## Mg2La3In4 (C2/m), (001) surface, 17.2 Å film
r2SCAN+SOC results
calculated band gap: 0.0 eV

## zirconium monotelluride (ZrTe), (110) film, about 10 Å thick, with sulfur in place of the outermost tellurium
HISS results
calculated band gap: 0.0 eV

## (100)-oriented AgCu₂Al₂ surface (P4/mbm, #127), film 3.6 angstroms in thickness
HSE06 results
calculated band gap: 0.0 eV

## (110)-oriented Pb₄CdS₅ surface (I4, #79), film 6.5 angstroms in thickness
PBEsol results
calculated band gap: 1.6 eV

## (10-10)-oriented HfCu₂Al surface (P6₃/mmc, #194), film 10.8 angstroms in thickness
rev-vdW-DF2 results
calculated band gap: 0.0 eV

## Al₂InGaTe₂Se₂ (Pm, #6)
rev-vdW-DF2 results
calculated band gap: 0.4 eV

## arsenic trioxide (As₂O₃) (C2, #5), sheet, number of layers: 2
HSE12s results
calculated band gap: 5.1 eV
experiment: bulk As2O3 (phase not stated): band gap 4.0 eV (approximate value)

## (110)-oriented Zr₂Pt₃Si₄ surface (Cmce, #64), film 7.6 angstroms in thickness
HSE06 results
calculated band gap: 0.0 eV